Calculated properties

At the HSE06 on r2SCAN geometries level, the recoil ejection of HfCl from the surface of monoclinic HfO2 (-111) slab, initially bare and then modified by exchanging O for 2 Cl (1.5 per nm²) (HfCl with its bridging ligands kicked collectively along the outward normal, 6 Hf–O + 1 Hf–Cl + 1 Cl–Hf bonds to the surface, Hf depth 2.49 Å below the top atom, cell area 1.31 nm², 0 K) (remark: not checked against measurements) shows a frozen-fragment dissociation energy for loss of neutral HfCl of 21.57 eV.